compound	system	method	remark	result
free-standing (101) slab of polar orthorhombic (Pca21) HfO2 with 8 cation layers	polarization along c, 1 F⁻ adsorbed on the positive surface and 1 H⁺ on the negative surface per 36 Å² cell	PBEsol on r2SCAN+rVV10 geometries	not checked against measurements	specific surface energy (mean of both faces, relative to the crystal and free HF at 0 K) 1.16 J m⁻²; relative energy ΔE taking the bulk m-phase (P21/c) and isolated HF at 0 K as zero 389.4 meV per cation; energy of the uncleaved crystal above the bulk monoclinic phase (space group P21/c) 60.0 meV per cation; formation energy per pair of surface charges from the clean film and HF (negative when energetically favoured) -3.679 eV
gas-phase dissociation GaMe2(vinyl) → GaMe2 + C2H3	-	ωB97M-V//ωB97X-D3(BJ)	not checked against measurements	energy required to break the bond at T = 0 K 3.61 eV
gas-phase reaction SiMe(OMe)3 + HF → SiMeF(OMe)2 + MeOH	-	PBE0-D3(BJ)	not checked against measurements; the barrier from the reactants' complex may be much higher	ΔH^‡ at 298 K for one step, referenced to isolated reactants 49.6 kJ mol⁻¹; activation entropy ΔS‡ at 298 K and 1 bar, elementary step, referenced to the isolated reactants -164 J/(mol K)
reaction Si(SiH3)3-SiH3 + H2O (Si-Si cleavage, aqueous, Si cluster model)	in neat water with 3 additional explicit waters, direct route without adduct formation	r2SCAN-D4/SMD//B3LYP-D4	this method missed its lab check	complexation free energy at 25 °C (reactant complex minus separated reactants) 21.6 kJ mol⁻¹; free-energy barrier from the infinitely separated reactants to the first TS at 25 °C (Si–O bond formation, Si–Si bond rupture and H transfer) 150.6 kJ mol⁻¹; Gibbs free energy change from the separated reactants to the bond-cleaved intermediate bearing a new group on the central atom at 25 °C 133.8 kJ mol⁻¹; Gibbs free energy of the product complex relative to the separated reactants at 25 °C -10.8 kJ mol⁻¹
the reaction Al(C2H5)(Cp)* → Al(Cp)* + C2H5* on Al/Ir-terminated IrAl(110)	-	harmonic transition-state theory on r2SCAN+rVV10//rev-vdW-DF2	the same calculation in rev-vdW-DF2 missed its lab check on barriers; no saddle, as the path falls straight to the products	log10 k_fwd (s⁻¹) at 200 °C -2.4; log10 k_fwd (s⁻¹) at 300 °C 0.4; log10 k_fwd (s⁻¹) at 400 °C 2.5; log10 of the reverse rate constant in s⁻¹ at 300 °C, per site at unit coverages 3.7
OH-terminated α-cristobalite SiO2(101), 4.9 single SiOH/nm²	reaction O-VOCl2* + H2O → O-VOCl(OH)* + HCl (co-reactant's ligand exchange; following O-H* + VOCl3 → O-VOCl2* + HCl; the grafted V is bonded to one O of the surface), lateral cell area of 1.63 nm²	r2SCAN+rVV10	-	ZPE correction to the activation barrier, relative to the adsorbed state -0.18 eV; ZPE contribution to the saddle-point energy relative to the separated reactants -0.07 eV; change in zero-point energy on adsorption, before reaction 0.11 eV; zero-point correction to ΔE_rxn, from the separated reactants to the separated products -0.05 eV
non-crystalline InGaZnO4 formed by cooling at 3 kelvin per picosecond	Zn atom (bonded to 4 O; 2.74 Å from the defect) at an O vacancy holding two H (charge 0; as two H on metals; the missing O was bonded to 3 Ga; nearest metals Ga at 1.6 Å, Ga at 2.1 Å, Ga at 2.8 Å, Ga at 2.9 Å and Zn at 3.3 Å)	r²SCAN	not checked against measurements; a learned potential made the glass; includes a lasting rearrangement of the glass; with the core hole its sign may differ	Zn 1s BE shift (initial state only) vs. mean Zn BE of the defect-free film -0.20 eV; Zn 1s binding energy shift without final-state effects, relative to the same atom in the absence of the defect -0.02 eV
the aqueous cleavage of the Si-O bond of Si(OH)F2-OSiH3 (a cluster model of SiO2) by H3PO4 with H3O⁺	3 further explicit waters, etchant at 1 mol/L, its parts already together, associative path	ωB97M-V/SMD//B3LYP-D4	this method missed its lab check	complexation free energy at 25 °C (reactant complex minus separated reactants) 20.6 kJ mol⁻¹; ΔG_TS1 relative to the sum of the isolated reactants (Si–O bond making, T = 25 °C) 34.0 kJ mol⁻¹; Gibbs free energy of the first intermediate (adduct) relative to the separated reactants at 25 °C 26.3 kJ mol⁻¹; TS2 free energy referenced to the free reactants (H-transfer step, T = 25 °C) 53.5 kJ mol⁻¹; ΔG of the second intermediate vs. separated reactants (adduct, 25 °C) 52.5 kJ mol⁻¹; free energy of the third transition state (Si-O bond breaking) with respect to the isolated reactants at 25 °C 55.9 kJ mol⁻¹
gaseous AsMe2(SMe)	name: (methanethiolato)dimethylarsine	ωB97M-V//ωB97X-D3(BJ)	not checked against measurements	vertical ionization energy 8.45 eV; IE_ad 7.93 eV
Ru(0001)-(2×2) with 0.25 ML of O in hcp sites	reacted PhSH (split into C6H5S (on O and Ru) and H (on Ru)), adsorbed at a surface density of 0.99 × 10¹⁴ per cm²	r2SCAN on r2SCAN+rVV10 geometries	other products may be lower	work function Φ of the adsorbate/substrate system 4.54 eV
clean W(110) surface	reaction MeSH → CH3S* + H* (by C-H scission; MeSH = methanethiol), surface cell area 1.13 nm², p = 10 Pa	transition-state theory on rev-vdW-DF2//r2SCAN+rVV10	this method missed its lab check on sticking probabilities; assumes that the H is carried off; with estimated vibrations	common logarithm of the net per-site reaction rate in s⁻¹ at 150 °C, competition from other reactions ignored 4.5; common logarithm of the net per-site reaction rate in s⁻¹ at 250 °C, competition from other reactions ignored 4.5; common logarithm of the net per-site reaction rate in s⁻¹ at 350 °C, competition from other reactions ignored 4.5; common logarithm of the net per-site reaction rate in s⁻¹ at 450 °C, competition from other reactions ignored 4.4
SiH2(NHtBu)2 adsorbed on β-Si3N4(0001) with 6.0 F and 6.0 NH per nm²	adsorbed as the whole molecule, 0.67 per square nanometre	r2SCAN+rVV10	not checked against measurements	adsorption energy E_ads (negative = exothermic) -0.72 eV